{"compound": "rhombohedral Te4O9", "space_group": "R-3, rhombohedral", "system": "palladium substituting for tellurium (Pd_Te) (6-fold site), site fraction 1/8", "method": "MACE-MPA-0 (machine-learned potential)", "remark": "doubtful: it includes the strain energy of another functional's geometry", "ΔE_sub [eV]": 4.38}
{"compound": "cubic ZnIn2", "space_group": "Fm-3m, cubic", "system": "cadmium substituting for indium (Cd_In), site fraction 1/16", "method": "PBEsol", "ΔE_sub [eV]": 0.00}
{"compound": "tetragonal Nb2MnPd", "space_group": "P4/mmm, tetragonal", "system": "platinum substituting for palladium (Pt_Pd), site fraction 1/8", "method": "PET-OMat-S (machine-learned potential)", "ΔE_sub [eV]": -0.58}
{"compound": "Ni5Sn", "space_group": "R32", "system": "Co substituting for Ni (next to 9 Ni and 3 Sn), 1 in 20", "method": "PBEsol", "ΔE_sub [eV]": 0.44}
{"compound": "orthorhombic PbN3Br", "space_group": "Pnma, orthorhombic", "system": "oxygen substituting for nitrogen (O_N) (site 3 of 3), site fraction 1/24", "method": "LDA", "remark": "doubtful: it includes the strain energy of another functional's geometry", "ΔE_sub [eV]": 0.32}
{"compound": "HfZr3NbS10", "space_group": "P3m1", "system": "Se substituting for S (site 7 of 10), 1 in 30", "method": "LDA", "remark": "doubtful: it includes the strain energy of another functional's geometry", "ΔE_sub [eV]": 0.82}
{"compound": "hexagonal cesium arsenide (Cs3As)", "space_group": "P6_3cm, hexagonal", "system": "tin substituting for arsenic (Sn_As), site fraction 1/6", "method": "SG4", "ΔE_sub [eV]": 1.15}
{"compound": "Cd5Zn2Se7", "space_group": "R3m", "system": "Bi substituting for Se (site 3 of 7), 1 in 21", "method": "PET-OMat-S+D3(BJ) (machine-learned potential)", "ΔE_sub [eV]": 2.26}
{"compound": "monoclinic TlIn4I5", "space_group": "C2/m, monoclinic", "system": "cadmium substituting for indium (Cd_In) (site 2 of 2), site fraction 1/12", "method": "r²SCAN", "ΔE_sub [eV]": 0.86}
{"compound": "ferroelectric orthorhombic zirconia", "system": "iron substituting for zirconium (Fe_Zr), site fraction 1/8", "method": "PBEsol", "ΔE_sub [eV]": 8.14}
{"compound": "trigonal lithium iodate (LiIO3)", "space_group": "P3, trigonal", "system": "cadmium substituting for lithium (Cd_Li), site fraction 1/6", "method": "r²SCAN", "ΔE_sub [eV]": 4.07}
{"compound": "stannite Cu2HgSnSe4", "space_group": "I-42m, tetragonal", "system": "beryllium substituting for tin (Be_Sn), site fraction 1/4", "method": "LDA", "remark": "doubtful: it includes the strain energy of another functional's geometry", "ΔE_sub [eV]": -0.12}
{"compound": "hexagonal Sc2PBi", "space_group": "P6_3/mmc, hexagonal", "system": "arsenic substituting for bismuth (As_Bi), site fraction 1/8", "method": "r²SCAN", "ΔE_sub [eV]": -1.23}
{"compound": "tetragonal Ta2Pt9Al", "space_group": "P4/mmm, tetragonal", "system": "niobium substituting for tantalum (Nb_Ta), site fraction 1/4", "method": "PBEsol", "ΔE_sub [eV]": 0.19}
{"compound": "InAl3P2As2", "space_group": "P1", "system": "Si substituting for P (next to 3 Al and 1 In), 1 in 12", "method": "SCAN", "remark": "doubtful: it includes the strain energy of another functional's geometry", "ΔE_sub [eV]": 2.35}
{"compound": "Cd3Hg5Se8", "space_group": "Pm", "system": "In substituting for Cd (site 1 of 3), 1 in 6", "method": "AM05", "remark": "doubtful: it includes the strain energy of another functional's geometry", "ΔE_sub [eV]": 0.32}
{"compound": "monoclinic Pb3Sn2S4Se", "space_group": "C2, monoclinic", "system": "copper substituting for lead (Cu_Pb) (site 3 of 3), site fraction 1/15", "method": "r²SCAN+SOC", "remark": "doubtful: it includes the strain energy of another functional's geometry", "ΔE_sub [eV]": 0.98}
{"compound": "monoclinic CaLa2CSn", "space_group": "P2/m, monoclinic", "system": "indium substituting for tin (In_Sn), site fraction 1/6", "method": "MACE-MPA-0 (machine-learned potential)", "ΔE_sub [eV]": 0.94}
{"compound": "K4MgCdSn2", "space_group": "P-6m2", "system": "Sr substituting for K (next to 4 K, 3 Mg and 4 Sn), 1 in 16", "method": "r²SCAN", "remark": "doubtful", "ΔE_sub [eV]": -0.45}
{"compound": "UNi4Zn", "space_group": "F-43m", "system": "Mg substituting for Zn, 1 in 4", "method": "r²SCAN", "ΔE_sub [eV]": 0.27}
{"compound": "tetragonal Zr5Ni4Al", "space_group": "P4/m, tetragonal", "system": "scandium substituting for zirconium (Sc_Zr) (4-fold site), site fraction 1/15", "method": "r²SCAN+rVV10", "remark": "doubtful: it includes the strain energy of another functional's geometry", "ΔE_sub [eV]": -0.12}
{"compound": "hexagonal InGaO3", "space_group": "P63/mmc", "system": "Ni substituting for Ga, 1 in 8", "method": "LDA", "remark": "doubtful: it includes the strain energy of another functional's geometry", "ΔE_sub [eV]": 3.83}
{"compound": "hexagonal V2CrB6", "space_group": "P6/mmm, hexagonal", "system": "tantalum substituting for vanadium (Ta_V), site fraction 1/12", "method": "OFR2", "remark": "doubtful: it includes the strain energy of another functional's geometry", "ΔE_sub [eV]": 0.45}
{"compound": "trigonal InGeO3", "space_group": "P-31m, trigonal", "system": "antimony substituting for germanium (Sb_Ge), site fraction 1/6", "method": "LDA", "remark": "doubtful: it includes the strain energy of another functional's geometry", "ΔE_sub [eV]": 1.93}
{"compound": "beta-Nb2C", "space_group": "P-31m", "system": "N substituting for C (site 2 of 2), 1 in 9", "method": "MACE-MPA-0 (machine-learned potential)", "ΔE_sub [eV]": -0.97}
{"compound": "tetragonal CuInSiTe4", "space_group": "I-4, tetragonal", "system": "lead substituting for indium (Pb_In), site fraction 1/5", "method": "PBEsol", "ΔE_sub [eV]": 0.88}
{"compound": "tetragonal HfPt6Cu", "space_group": "P4/mmm, tetragonal", "system": "zinc substituting for copper (Zn_Cu), site fraction 1/4", "method": "r²SCAN", "ΔE_sub [eV]": -1.09}
{"compound": "tetragonal lithium aluminum telluride (LiAlTe2)", "space_group": "I-42d, tetragonal", "system": "cadmium substituting for aluminum (Cd_Al), site fraction 1/16", "method": "HSE06", "ΔE_sub [eV]": 1.77}
{"compound": "trirutile-type nickel tantalate", "system": "tin substituting for tantalum (Sn_Ta), site fraction 1/8", "method": "r²SCAN+rVV10", "ΔE_sub [eV]": 5.91}
{"compound": "monoclinic ordered Sn0.5Ge0.5S0.375Se0.625", "space_group": "Pm, monoclinic", "system": "antimony substituting for selenium (Sb_Se) (site 4 of 5), site fraction 1/10", "method": "r²SCAN", "remark": "doubtful: it includes the strain energy of another functional's geometry", "ΔE_sub [eV]": 1.85}
{"compound": "AlB2-type manganese diboride", "system": "arsenic substituting for manganese (As_Mn), site fraction 1/8", "method": "r²SCAN+rVV10", "remark": "not the ground state", "ΔE_sub [eV]": 4.83}
{"compound": "hexagonal Nb3Se4", "space_group": "P6_3/m, hexagonal", "system": "lutetium substituting for niobium (Lu_Nb), site fraction 1/12", "method": "r²SCAN", "ΔE_sub [eV]": -1.64}